Simulation summary

Task: estimate the r2SCAN + Boltzmann transport with a constant mean free path result for Pt5La [No. 191] (crystal structure from r2SCAN) (remark: this method missed its lab check; the bands' parts of the mean Hall coefficient nearly cancel, so unequal scattering could change even its sign; so anisotropic that a polycrystal's value can lie far from the mean).
Answer: ordinary RH (B ∥ a, B → 0, 295 K) 0.013 ×10⁻¹⁰ m³/C, low-field ordinary Hall coeff. (295 K, B ∥ c, n-type negative) 2.90 ×10⁻¹⁰ m³/C and 295 K ordinary Hall coeff. (low field, avg. over directions, − for electrons, + for holes) 0.975 ×10⁻¹⁰ m³/C

Task: estimate the HSE06 ΔSCF on r2SCAN geometries result for a Ga atom (neighbours O at 1.79, 1.84, 1.85 and 1.91 Å; nearest metal In at 2.98 Å) in amorphous In-Ga mixed oxide with a molar In-to-Ga ratio of 3:1 (defect-free, melt-quenched sample 2) (remark: not checked against measurements; a learned potential made the glass).
Answer: Ga 2p XPS binding energy shift vs. the mean over Ga atoms in the defect-free film -0.19 eV

Task: estimate the rev-vdW-DF2 result for the reaction ScCp2Cl* + Al(N(CH3)2)2* → ScCp2* + Al(N(CH3)2)2Cl* on Al/Sc-terminated Al3Sc(111) (remark: this method missed its lab check).
Answer: barrier height from the separately adsorbed reactants 0.50 eV

Q: What does HSE06 hybrid DFT give for a single K atom adsorbed on a suspended 2H-WSe2 monolayer (remark: depends on the cell's size; such values missed their lab check)?
A: The (0/-) thermodynamic transition level above the valence band edge is 2.37 eV, the (0/-) thermodynamic transition level below the conduction band edge is -0.30 eV and the vacuum-referenced (0/-1) charge transition level is -3.10 eV.

Task: estimate the HSE06+rVV10 on r2SCAN+rVV10 geometries result for isolated In atom on free-standing monolayer h-BN with a tetravacancy (one N and its 3 neighbours removed) whose 6 rim sites are occupied by O (remark: the same calculation in r2SCAN+rVV10 missed its lab check).
Answer: maximum binding energy over all sites, relative to the free atom (positive = bound) 0.43 eV, penetration transition-state energy vs. free atom 0.46 eV, relative energy of the deepest site (zero: adatom on pristine sheet) -0.13 eV and energy change from an adatom on the pristine sheet to the transition state for crossing the sheet 0.77 eV

Task: estimate the B2GP-PLYP-D3(BJ)//ωB97X-D3(BJ) result for the gas-phase dissociative ionization e⁻ + Ru(CO)3(tBu-dad) → Ru(CO)2(tBu-dad)⁺ + CO + 2 e⁻ (tBu-dad: 1,4-di-tert-butyl-1,4-diazabutadiene) (remark: not checked against measurements; spin-contaminated).
Answer: thermodynamic energy threshold E_thr at 0 K 7.28 eV

Q: What does r2SCAN meta-GGA give for a H interstitial next to a substitutional Be impurity (H_i–Be_C) in cubic diamond (carbon) (charge -1, Cs symmetry, atom: the defect's Be, with 1 H and 4 C as neighbours)?
A: The Einstein wavenumber ν̃_E in the stiffest direction with the remaining atoms held fixed is 1125 cm^-1, the middle principal Einstein frequency of the atom with the rest of the lattice held fixed is 1103 cm^-1 and the Einstein-oscillator wavenumber ν̃_E for one atom vibrating along its axis of smallest force constant in an otherwise rigid lattice is 690 cm^-1.

Task: estimate the RPBE result for a single Ti adatom at a close-packed step on vicinal Mo(110) (remark: the same calculation in r2SCAN+rVV10 missed its lab check on barriers).
Answer: hopping activation energy on the upper side of the step, on the terrace 0.336 eV, activation energy for adatom hopping along the foot of the step 0.450 eV, energy barrier for an adatom at the upper step edge to hop down to the lower terrace 1.249 eV, step-edge (Ehrlich–Schwoebel) barrier for interlayer hopping, descent saddle minus terrace saddle 1.242 eV, descent saddle-point energy for the exchange mechanism, relative to the upper-edge adsorption site 0.817 eV and additional step-edge barrier for exchange descent, taken as descent saddle energy minus terrace saddle energy 0.810 eV

Q: What does ωB97X-D3(BJ) give for the product complex of the gas-phase protolysis Rh(Me-amd)(CO)2 + HI → RhI(CO)2 + HMe-amd (singlet; HMe-amd: N,N'-dimethylacetamidine, Me-amd: N,N'-dimethylacetamidinate)?
A: The entropy relative to the separated reactants at 298 K and 1 bar is -138.5 J/(mol K) and the Hirshfeld fragment charge (first reactant) is 0.23 e.

Task: estimate the r2SCAN+rVV10//rev-vdW-DF2 result for Ru(tmm)(CO)3 adsorbed on Ru(0001) (tmm: trimethylenemethane) (remark: the same calculation in rev-vdW-DF2 missed its lab check; some starts fell apart, so it may be short-lived).
Answer: adsorption energy E_ads (negative = bound) -4.00 eV and energy of formation from Ru(s), CH4(g), H2O(g) and H2(g) 7.54 eV

Q: What does r2SCAN+rVV10 on rescaled rev-vdW-DF2 geometries give for N_Si defect 4.6 Å beneath the Si/Ti-terminated (131) surface of C54 TiSi2 (lattice parameters a < b < c, N moves off the lattice site on relaxation) (remark: the same calculation in rev-vdW-DF2 missed its lab check on pure metals)?
A: The energy change on replacing one silicon atom with nitrogen drawn from gaseous NH3 less 3/2 H2, the removed atom going to solid silicon is 2.74 eV.

Q: What does r2SCAN meta-GGA give for Ti at the Σ11 (113)[1-10] symmetric tilt grain boundary in fcc Ir (solute in place of Ir, solute density per area 8.16 nm⁻²) (remark: the solute's site lies off the boundary plane)?
A: The nearest-neighbour Ti–Ir spacing (minimum) is 2.63 Å, the minimum Ti–Ti separation is 2.72 Å, the Bader charge of the Ti solute is 1.50 e and the additional expansion perpendicular to the boundary plane vs. the clean boundary is 0.03 Å.

Task: estimate the PBEsol on r2SCAN geometries result for Al-site Li (Li_Al) in titanium trialuminide [No. 139] (lowest-energy inequivalent site, rich limits bounded by the elemental phases or spontaneous vacancy formation, competing compounds not considered) (remark: not checked against measurements).
Answer: solution energy of Li under Ti-rich conditions, relative to bulk Li 0.64 eV and solution energy of Li under Al-rich conditions, relative to bulk Li 1.18 eV

Q: What does DFT (PBEsol) give for the step along [010] on the Al-ended (100) surface of ruthenium aluminide [No. 221] (vicinal (401), terrace width = 11.9 Å, step height = 1 layer, unreconstructed, minimum-energy edge termination (PBEsol, midpoint μ), CN_min = 6 (Al), Al excess vs bulk + terraces = 0.5 atoms/period, site: Al with CN = 6, r_cut = 3.09 Å)?
A: The displacement u⊥ from the bulk lattice site (normal to the vicinal plane, positive outwards) is -0.14 Å and the mean bond strain with respect to the bulk crystal is -2.0 %.

Q: What does rev-vdW-DF2 give for O substituting for Te beside an empty Te site in the other Te sublayer of an unsupported 2H-MoTe2 monolayer (remark: not checked against measurements)?
A: The neutral defect formation energy referenced to O2 gas and solid Te is -0.06 eV.

Q: What does HSE06 on r2SCAN geometries give for a Zn atom (bonded to 4 O; 3.02 Å from the defect) at interstitial H (charge +1; as a hydroxyl; nearest metals In at 2.6 Å, In at 2.6 Å, Zn at 2.8 Å, In at 2.8 Å and Zn at 3.0 Å) in a-InGaZnO4 at a low density of 4.75 g/cm³ (remark: such values missed their lab check; a learned potential made the glass)?
A: The QCC C_Q for Zn-67 is -38.1 MHz.

Task: estimate the PBE0-D3(BJ)//ωB97X-D3(BJ) result for Ir(O)H⁺ formation from gas-phase Ir(O)H2 (e⁻ + Ir(O)H2 → Ir(O)H⁺ + H + 2e⁻) (remark: not checked against measurements).
Answer: thermodynamic energy threshold E_thr at 0 K 12.15 eV

Task: estimate the DFT (PBEsol) result for rutile TiO2 with 2 La for Ti and 1 O vacancy in 8 formula units (lowest arrangement found, (001) film at 0% biaxial strain, space group P1, the ideal rutile cell's axes a ≤ b, single domain at 0 K and fixed strain) (remark: the same calculation in r2SCAN+rVV10 missed its lab check; the rutile cell is partly reconstructed; undoped rutile TiO2 comes out much too soft).
Answer: lowest principal static dielectric constant 13.6, intermediate principal static dielectric constant 33.6 and largest eigenvalue of the static dielectric tensor 34.4

Q: What does ωB97M-V/SMD//B3LYP-D4 give for aqueous H2SO5 oxidation of the Si-C bond in a Si(OSiH3)3-CH3 cluster representing low-k SiCOH (+3 explicit H2O, [preassociated etchant] = 1 M, stepwise oxidation) (remark: this method missed its lab check)?
A: The electronic energy of the pre-reaction complex with respect to the separated reactants is -33.4 kJ/mol, the electronic energy of TS1 (Si–O bond formation and 2 H transfers) relative to the separated reactants is 61.1 kJ/mol, the E_elec rel. to isolated reactants (INT, adduct) is 38.4 kJ/mol and the E_elec(PC) rel. to isolated reactants is -379.3 kJ/mol.

Task: estimate the HSE06+rVV10 on r2SCAN+rVV10 geometries result for one Fe atom on free-standing monolayer 1H-MoSe2 with one Mo vacancy (remark: the same calculation in r2SCAN+rVV10 missed its lab check).
Answer: maximum binding energy over all sites, relative to the free atom (positive = bound) 7.08 eV and relative energy of the deepest site (zero: adatom on pristine sheet) -6.35 eV

Task: estimate the r2SCAN+rVV10 result for hexafluorobutadiene adsorbed on fluorinated monoclinic ZrO2(-111), with 18.0 F per nm² (molecularly adsorbed at 0.75 per nm²) (remark: the surface is metastable, as it has a lower form).
Answer: surface deformation energy 0.10 eV, E_def(adsorbate) 0.03 eV, adsorbate-surface interaction energy relative to the deformed fragments -0.79 eV and Ec^nl contribution to E_ads -0.41 eV

Task: estimate the DFT-LDA result for a parallel bilayer of BN sliding from Ab Bc to Ab Ca stacking (at -4% biaxial strain, sites lettered from the bottom, anions in capitals) (remark: the same calculation in r2SCAN+rVV10 missed its lab check).
Answer: Frenkel–Kontorova soliton width for a shear wall 6.92 nm

Task: estimate the transition-state theory on RPBE//r2SCAN+rVV10 result for the reaction O-H* + AlMe3 → O-AlMe2* + CH4 (first ligand exchange) on hydroxylated monoclinic HfO2(001), with 7.6 bridging OH per nm² (simulation box cross-sectional area: 1.06 nm2) (remark: r2SCAN+rVV10 missed its lab check on barriers).
Answer: base-10 logarithm of the forward reaction rate constant (s⁻¹) from the adsorbed complex at 100 °C 11.0, base-10 logarithm of the forward reaction rate constant (s⁻¹) from the adsorbed complex at 200 °C 11.6 and base-10 logarithm of the forward reaction rate constant (s⁻¹) from the adsorbed complex at 300 °C 11.9

Task: estimate the LAK result for Ni2La3B2N3 [No. 139] (crystal structure from r2SCAN).
Answer: ballistic conductance per unit area across the (001) plane 0.286 ×10¹⁵ S/m², ballistic conductance per unit area across the (100) plane 0.595 ×10¹⁵ S/m², ballistic conductance per unit area across the (110) plane 0.581 ×10¹⁵ S/m², ballistic conductance per unit area across the (101) plane 0.587 ×10¹⁵ S/m² and ballistic conductance per unit area across the (111) plane 0.577 ×10¹⁵ S/m²